Computed values

DFT (r2SCAN) run on CaZnOS in Cmc2_1, no. 36 (remark: signs depend on the cell's orientation) finished: piezoelectric charge coefficient d15 = -8.0 pC/N, piezoelectric charge coefficient d24 = -9.1 pC/N, piezoelectric charge coefficient d31 = -0.5 pC/N, piezoelectric charge coefficient d32 = -3.4 pC/N, piezoelectric charge coefficient d33 = 3.3 pC/N
DFT (r2SCAN) run on SrZnOSe in Cmc2_1, no. 36 (remark: signs depend on the cell's orientation) finished: piezoelectric charge coefficient d15 = -14.4 pC/N, piezoelectric charge coefficient d24 = -13.2 pC/N, piezoelectric charge coefficient d31 = 0.8 pC/N, piezoelectric charge coefficient d32 = -3.7 pC/N, piezoelectric charge coefficient d33 = 0.7 pC/N
r2SCAN+U and HSE06 run on FeTiO3 in Cc, no. 9 (remark: signs depend on the cell's orientation) finished: piezoelectric charge coefficient d31 = -0.4 pC/N, piezoelectric charge coefficient d32 = 0.5 pC/N, piezoelectric charge coefficient d33 = 8.6 pC/N, piezoelectric charge coefficient d35 = 2.0 pC/N
DFT (r2SCAN) run on Dy3GaO6 in Cmc21 (remark: signs depend on the cell's orientation) finished: piezoelectric charge coefficient d15 = 6.2 pC/N, piezoelectric charge coefficient d24 = 3.5 pC/N, piezoelectric charge coefficient d31 = -0.2 pC/N, piezoelectric charge coefficient d32 = -1.1 pC/N, piezoelectric charge coefficient d33 = 1.2 pC/N
DFT (r2SCAN) run on zinc blende CuBr (remark: signs depend on the cell's orientation) finished: piezoelectric charge coefficient d14 = 16.4 pC/N [expt.: piezoelectric coefficient d14 = 16 pC/N (zincblende)]
r2SCAN+rVV10 and r2SCAN run on ordered AgAlTe1.5Se0.5 in C2, no. 5 (remark: signs depend on the cell's orientation) finished: piezoelectric charge coefficient d14 = -2.0 pC/N, piezoelectric charge coefficient d16 = -3.7 pC/N, piezoelectric charge coefficient d21 = -3.4 pC/N, piezoelectric charge coefficient d22 = -0.6 pC/N, piezoelectric charge coefficient d23 = 3.7 pC/N, piezoelectric charge coefficient d25 = 2.8 pC/N
r2SCAN+U and HSE06 run on Co3CrSe4 in P-43m (remark: signs depend on the cell's orientation) finished: piezoelectric charge coefficient d31 = -2.0 pC/N, piezoelectric charge coefficient d32 = 3.4 pC/N, piezoelectric charge coefficient d33 = 2.2 pC/N, piezoelectric charge coefficient d35 = 13.6 pC/N
DFT (r2SCAN) run on PbB4O7 in Pmn2_1, no. 31 (remark: signs depend on the cell's orientation) finished: piezoelectric charge coefficient d15 = 3.4 pC/N, piezoelectric charge coefficient d24 = 4.3 pC/N, piezoelectric charge coefficient d31 = 2.8 pC/N, piezoelectric charge coefficient d32 = 2.4 pC/N, piezoelectric charge coefficient d33 = -0.1 pC/N